gaseous WO2(NEtMe)2⁺, doublet, cation of: bis(ethylmethylamido)dioxotungsten by ωB97X-D3(BJ) -> θ_O-W-O 112 degrees